DFT results

formula; space group; case; method; result
I6Mn2Pb; #12; -; r2SCAN+rVV10; volume 36.8 Å³ per atom
CGe4Si2Sn3; #5; -; r²SCAN; volume 22.3 Å³ per atom
Mo2Ta5; #139; (101) facet, 9.6 Å thick film; GGA-PBEsol; surface energy 3.17 J/m²
Br3Cs; #62; (010) facet, 13.1 Å thick film; MGGAC; electron affinity 3.77 eV